First-principles data

A (100) slab of tetragonal MgAs2O6 in P42/mnm (6.7 Å thin film) was studied in DFT (r2SCAN), where its ionization energy equals 8.81 eV.

Within DFT (PBEsol), a (11-20) slab of CuPt-ordered InAlP2 (6.0 Å thin film) is found to have an ionization energy of 5.49 eV.

Within PBE+D3(BJ), a 2D slab of trigonal InGaSe2 in P-3m1 (3-layer) (remark: doubtful) is found to have an ionization energy of 5.37 eV.

Within HSE06@PBE, a (001) slab of monoclinic zinc tin trioxide (ZnSnO3) in C2/m (12.0 Å thin film) is found to have an ionization energy of 9.03 eV.

A (100) slab of orthorhombic lithium metagermanate (Li2GeO3) in Cmc21 (14.5 Å thin film) was studied in DFT (r2SCAN), where its ionization energy equals 6.47 eV.

Within DFT (PBE), a (11-20) slab of alpha-lithium aluminium oxide (8.5 Å thin film) is found to have an ionization energy of 5.88 eV.

Within HSE06@PBE, a (001) slab of monoclinic GeSiO4 in P21/c (7.1 Å thin film) is found to have an ionization energy of 8.54 eV.

A 2D slab of rhombohedral cadmium dichloride (CdCl2) in R-3m (2-layer) was studied in HSE06@PBE, where its ionization energy equals 8.91 eV.

Within DFT (PBE), a (101) slab of defect stannite zinc indium selenide (15.7 Å thin film) is found to have an ionization energy of 5.76 eV.

A (11-20) slab of hexagonal Na3I2Br in P-6m2 (8.6 Å thin film) was studied in hybrid DFT (HSE06), where its ionization energy equals 6.89 eV.

Within optB86b-vdW, the (001) surface of Si in Ia-3 (6.7 Å film, hydrogen-capped) is found to have an ionization energy of 4.55 eV.

Within DFT (PBE), a (100) slab of tetragonal SnPbSeTe in P4/nmm (6.6 Å thin film) is found to have an ionization energy of 4.30 eV.

A 2D slab of monoclinic WMoTe4 in C2/m (1 monolayer) was studied in DFT (r2SCAN), where its ionization energy equals 4.91 eV.

Within PW91, a (11-20) slab of rhombohedral Zn2SeTe in R3m (8.3 Å thin film) is found to have an ionization energy of 5.43 eV.

A (001) slab of α-elemental tin in Fd-3m (11.4 Å slab, dangling bonds saturated with H) was studied in PW91, where its ionization energy equals 4.80 eV.

Within DFT (PBE), a (10-10) slab of hexagonal Ge3Si in P63mc (3.5 Å slab, dangling bonds saturated with H) is found to have an ionization energy of 4.92 eV.

Within DFT (PBE), a (0001) slab of rhombohedral InGaO3 in R-3 (19.1 Å thin film) is found to have an ionization energy of 6.12 eV.

Within hybrid DFT (HSE06), a sheet of CdMnBr2Cl2 is found to have an ionization energy of 7.58 eV.

Within SCAN, a (100) slab of tetragonal In3As2Sb in I-4m2 (8.8 Å thin film) is found to have an ionization energy of 4.81 eV.

A (001) slab of tetragonal lithium hexafluoroplatinate(IV) (Li2PtF6) in P42/mnm (13.7 Å thin film) was studied in HSE06@PBE, where its ionization energy equals 8.52 eV.

Within DFT (PBEsol), the (11-20) surface of Cd4As2S in P3m1 (6.7 Å film) is found to have an ionization energy of 5.20 eV.

Within DFT (r2SCAN), a 2D slab of Ga6Te4SeS (remark: doubtful) is found to have an ionization energy of 5.50 eV.

When KCl (Fm-3m) is measured, the ionisation energy is 8.72 eV (photoelectric threshold). Within PBE0@PBE, a (110) slab of B2 muriate of potash in Pm-3m (7.9 Å thin film) is found to have an ionization energy of 6.92 eV.

A (001) slab of monoclinic AuTeI in P21/c (7.1 Å thin film) was studied in DFT (PBEsol), where its ionization energy equals 5.90 eV.